Calculated properties

r²SCAN+DMFT at 600 K run on Cu(BF₄)F₂ (#12), double counting: following, kelvin: 600 finished: DMFT magnetic-ion character of the band-edge states (lesser of the two edge values, 0 if there is no gap or a broad band defines it) = 50 %
r²SCAN+DMFT at 600 K with U = 8 eV run on Cr2GeO6 (P42/mnm), u: 8.0, double counting: following, kelvin: 600 finished: DMFT magnetic-ion character of the band-edge states (lesser of the two edge values, 0 if there is no gap or a broad band defines it) = 0.00 %